{"formula": "rhombohedral MgHgTe2", "sg": "R3m", "xc": "r2SCAN+rVV10", "K/G": 3.11, "longitudinal sound velocity [km/s]": 3.15, "shear wave velocity [km/s]": 1.49, "average speed of sound [km/s]": 1.68, "ΘD [K]": 154, "minimum phonon thermal conductivity [W/m-K]": 0.32}